When a surface O atom (bonded to Si, and to Si of the adsorbate; 0.4 Å below the adsorbate-free surface's top heavy atom; one of 2 alike) beside the adsorbed product of the step O-H* + O-SiPh(OMe)2* → (O)2SiPh(OMe)* + MeOH (earlier: SiPh(OMe)3 binds at O-H and loses OMe as MeOH) on amorphous SiO2 surface at a coverage of 4.1 OH per nm² (adsorbate coverage of 0.69 per nm²) is calculated with r²SCAN on r²SCAN+rVV10 geometries (remark: one small patch, and a learned potential made the glass; the surface is metastable, as it has a lower form; the product may have lower forms), the net Bader charge of the oxygen atom in the ground state is -1.61 e, the Bader charge on O in the core-hole state, including the charge of the hole is -0.90 e and the range (max − min) of O 1s shifts over like atoms in the initial-state approximation is 0.27 eV.